DFT results

r2SCAN meta-GGA predicts that an O atom (bonded to 1 Ga and 2 Zn; 3.07 Å from the defect) at an O vacancy holding two H (charge 0; as two H on metals; the missing O was bonded to 1 Ga and 2 Zn; nearest metals Zn at 1.5 Å, Zn at 2.7 Å, Zn at 2.8 Å, Zn at 3.5 Å and Ga at 3.5 Å) in amorphous InGaZnO4 (remark: such values missed their lab check; a learned potential made the glass; the structure isn't a minimum in HSE06; includes a lasting rearrangement of the glass) has a quadrupole coupling C_Q of ¹⁷O of -2.46 MHz and a field-gradient asymmetry η of 0.42.